Computed values

| crystal | space group | method | result |
|---|---|---|---|
| ScMgSi | I4/mmm, #139 | DFT (r2SCAN) | position of the reflectivity dip 700 nm; reflectivity at the bottom of the spectral dip 46 % |
| Rb2Co(H2P2O7)2·2H2O | P-1, #2 | r²SCAN+U | bulk-to-shear modulus ratio 1.91; P-wave velocity VP 3.83 km s⁻¹; S-wave velocity VS 2.13 km s⁻¹; average sound velocity 2.37 km s⁻¹; Debye temperature (ΘD) 309 K; κ_min 0.86 W/m·K |
| Pt12In3Ge | P4/mmm, #123 | DFT (r2SCAN) | average QTAIM charge of Pt -0.35 e; average QTAIM charge of In 1.14 e; average QTAIM charge of Ge 0.82 e |
| C14H14AgN5O3 | P2/c, #13 | r²SCAN+rVV10 | average QTAIM charge of Ag 0.63 e; average QTAIM charge of C 0.24 e; average QTAIM charge of O -0.58 e; average QTAIM charge of N -0.68 e; average QTAIM charge of H 0.08 e |
| CaScTiIr2 | I-4m2, #119 | DFT (r2SCAN) | volume 20.4 A^3/atom |
| TlUWO6 | Imma | r²SCAN+U | CBM effective mass 1.00 m_0 |
| KCeBr3 | C2/m, #12 | r²SCAN+U | energy above the convex hull 31 meV/atom; mass per unit volume 3.91 g/cc |
| TbAl3(BO3)4 | R32 | DFT (r2SCAN) | bulk modulus K 206 GPa |